r2SCAN on HSE06 geometries gives aluminum on the nitrogen site (Al_N) in aluminium nitride (charge +1, spin 3/2, about C3v symmetry, nucleus: Al with 4 N at 1.88 to 2.12 Å and 4 Al at 2.39 to 2.61 Å, 2.39 Å from the atom with the most spin) a quadrupole coupling constant C_Q(²⁷Al) of 8.30 MHz and a local spin population from Voronoi analysis of 0.132 electrons.
DD-PBE0 on HSE06 geometries predicts that a hydrogen interstitial defect paired with a fluorine atom occupying an oxygen lattice site (H_i–F_O) in α-aluminium oxide [R-3c] (charge -1, spin 1/2, about C1 symmetry, nucleus: Al with 1 F at 1.82 Å and 5 O at 1.91 to 2.06 Å, 2.66 Å from the atom with the most spin) (remark: this charge is never the stable one) has a quadrupole coupling constant C_Q(²⁷Al) of 3.70 MHz and a local spin population from Voronoi analysis of 0.156 electrons.